Calculated properties

baddeleyite-type HfO2, P on the O site, 3-fold Hf-coordinated O site, mean distance 2.08 Å, total magnetic moment 1 μB for q = 0 and 0 μB for q = -1 / HSE06 (remark: one charge is never the lowest (negative U); the host also self-traps holes; such barriers missed their lab check, and real ones can be far lower) / E_b (Marcus), hole capture, q = -1 1.40 eV